First-principles data

## BaSr3Bi2O [I4mm], temperature: 600, bands: hse06, carriers: electrons, doping: 19
strained cells' stresses (r2SCAN+rVV10) results
longitudinal modulus, as AMSET was given it: 72 GPa